Computed values

HSE06 predicts that interstitial Co (Co(i)) in amorphous zirconium-aluminum-oxygen (18.2 at.% Zr, 18.2 at.% Al and 63.6 at.% O) (site-averaged) (remark: this method missed its lab check; a learned potential made the glass; often inside a band) has an ε_vert(+2→+3) − E_VBM of -0.45 eV and a vertical defect level below Ec, charge state +2 to +3 of 5.78 eV. r²SCAN+rVV10 predicts that amorphous zinc indium tin oxide (In/(Zn+In+Sn) = 0.14, Sn/(Zn+In+Sn) = 0.08) (remark: a learned potential made the glass) has a specific heat capacity in the harmonic approximation at 500 K of 0.518 J/(g K) and a specific heat capacity in the harmonic approximation at 600 K of 0.531 J/(g K).